Calculated properties

optB88-vdW//rev-vdW-DF2 predicts that the reaction Si3H8* → SiH3SiH2* + SiH3* on Ni/Si-terminated NiSi(111) precovered with 1.7 CH2CHCH2 per nm² (supercell area of 1.16 nm²) (remark: the same calculation in rev-vdW-DF2 missed its lab check on clean surfaces' barriers; getting through the layer probably has a higher barrier; the saddle is mainly another motion than the bond's breaking) has an Ea from the adsorbed reactant of 0.48 eV, a reverse activation barrier from the separately adsorbed products of 1.74 eV, an ETS − E(gas-phase reactant) of -0.28 eV and an ETS(covered) − ETS(clean), both relative to the gas phase of -0.42 eV. RPBE//rev-vdW-DF2 predicts that the reaction Rh(EtCp)(chd)* → Rh(EtCp)* + chd* on Rh(111) precovered with 10.2 H per nm² (1.57 nm² cell, chd: 1,3-cyclohexadiene) (remark: DFT didn't follow the whole path; the reactant is unbound in this method, so this means little) has an Ea from the adsorbed reactant of 3.67 eV. rev-vdW-DF2 predicts that SiI3OH(ads) → SiI3(ads) + OH(ads) on hexagonal MoSi2(10-11) (Si termination) (remark: this method missed its lab check; the surface itself rearranges) has an Ea from the adsorbed reactant of 0.77 eV and an ETS − E(gas-phase reactant) of -0.05 eV. r²SCAN+rVV10//rev-vdW-DF2 predicts that the reaction MoO2Br2* → MoOBr2* + O* on Mo(321) precovered with 10.8 H per nm² (1.11 nm² cell) (remark: the same calculation in rev-vdW-DF2 missed its lab check on clean surfaces' barriers; it may split as it lands; a ligand has nearly left the adsorbed molecule; further bonds break past the saddle) has an Ea from the adsorbed reactant of 0.55 eV. optB88-vdW//rev-vdW-DF2 gives the reaction CH3* → CH2* + H* on Ir(211) precovered with 8.2 CH3 per nm² (1.09 nm² cell) (remark: the same calculation in rev-vdW-DF2 missed its lab check on clean surfaces' barriers; the barrier may be too high, as the path starts above the reactants' lowest state) an Ea from the adsorbed reactant of 0.64 eV and an ETS(covered) − ETS(clean), both relative to the gas phase of 1.67 eV. r²SCAN+rVV10//rev-vdW-DF2 predicts that the reaction iPr-amd* → CH3CH(CH3)NC(CH2)NCH(CH3)CH3* + H* on Co/Si-terminated CoSi2(110) (iPr-amd: N,N'-diisopropylacetamidinate) (remark: the same calculation in rev-vdW-DF2 missed its lab check) has an Ea from the adsorbed reactant of 0.97 eV. r²SCAN+rVV10//rev-vdW-DF2 predicts that H transfer to the surface (Si3H8* → SiH3SiHSiH3* + H*) on the Si-terminated NiSi2(111) slab with a preadsorbed Ni layer of 15.6 atoms nm⁻² (supercell area of 1.15 nm²) (remark: the same calculation in rev-vdW-DF2 missed its lab check on clean surfaces' barriers; an adsorbate has partly split; it may split as it lands; the barrier may be far too high, as the path may not begin at the reactant's lowest pose) has an Ea from the adsorbed reactant of 0.59 eV. r²SCAN+rVV10//rev-vdW-DF2 gives the reaction CH3N* → CH3* + N* on Al/Cu-terminated θ-CuAl2(101) (remark: the same calculation in rev-vdW-DF2 missed its lab check) an Ea from the adsorbed reactant of 2.05 eV. RPBE//rev-vdW-DF2 gives the reaction Ru(Me-amd)2(CO)2* → Ru(Me-amd)2(CO)* + CO* on Ru(0001) precovered with 23.9 B per nm² (1.59 nm² cell, Me-amd: N,N'-dimethylacetamidinate) (remark: the surface itself rearranges; the barrier may be too high, as the path starts above the reactants' lowest state; the search may have missed a lower arrangement of the layer) an Ea from the adsorbed reactant of 3.70 eV. rev-vdW-DF2 predicts that the reaction Al(EtCp)(CH3)2* → Al(EtCp)(CH3)* + CH3* on Al/Ir-terminated IrAl(110) (remark: this method missed its lab check; an adsorbate's ring lies on the surface, and has nearly left its metal) has an Ea from the adsorbed reactant of 0.31 eV. rev-vdW-DF2 predicts that the surface step Ni(CH2CHCH2)(ads) → Ni(ads) + CH2CHCH2(ads) on Ni2Al3(10-11) with Al termination (remark: this method missed its lab check) has an Ea from the adsorbed reactant of 0.85 eV. rev-vdW-DF2 predicts that Al–ligand bond cleavage in Al(N(CH3)3)* to give Al* + N(CH3)3* on Pt(111) (remark: this method missed its lab check) has an Ea from the adsorbed reactant of 1.45 eV. rev-vdW-DF2 gives the bond scission of adsorbed CH3CH that gives CH3* and CH* on the Al-terminated (100) surface of NiAl (remark: this method missed its lab check) an Ea from the adsorbed reactant of 1.96 eV. RPBE//rev-vdW-DF2 gives the reaction CH3C(O)CHC(CH2)O* → CH3CCHC(CH2)O* + O* on Al/Cu-terminated η2-CuAl(001) (axes b < c < a) an Ea from the adsorbed reactant of 1.82 eV. rev-vdW-DF2 predicts that the reaction cyclo[CH(SiI2)CHCHCHCH]* → cyclo[CH(SiI)CHCHCHCH]* + I* on Si/Ti-terminated C54-TiSi2(131) (axes a < b < c) (remark: this method missed its lab check) has an Ea from the adsorbed reactant of 0.19 eV. RPBE//rev-vdW-DF2 gives Co(CO)2(NO)(ads) → Co(CO)2(ads) + NO(ads) on Co(0001) (remark: a ligand is bound by another atom than usual) an Ea from the adsorbed reactant of 0.03 eV.